DFT results

| Crystal | Case | Theory | Remark | Result |
|---|---|---|---|---|
| surface-hydroxylated m-HfO₂(1̄11) (2.3 OH_t and 2.3 OH_br per nm²) | surface Hf atom (bonded to 6 O, and to N of the adsorbate; 1.8 Å below the adsorbate-free surface's top heavy atom) beside intact adsorbed 1,2,4-triazole, coverage 0.76 per nm² | HSE06 ΔSCF on r2SCAN+rVV10 geometries | its lab check passed, but had no case like this; less sure for a transition metal in a compound | core-level Hf 4f7/2 binding-energy shift (relative to the substrate's own line) 0.12 eV |
| (101) face of alpha-cristobalite SiO₂ carrying 4.9 hydroxyls per square nanometre as single silanols | Hf atom (in HfI3; bonded to 3 I, and to 2 O of the surface) of the adsorbed product of the step O-H* + HfI4 → O-HfI3* + HI, coverage 0.61 per nm² | PBEsol ΔSCF on r2SCAN+rVV10 geometries | not checked against measurements; the product may have lower forms; less sure for a transition metal in a compound | core-level Hf 4f7/2 binding-energy shift (relative to Hf bonded to 4 I in gaseous HfI4) -0.49 eV |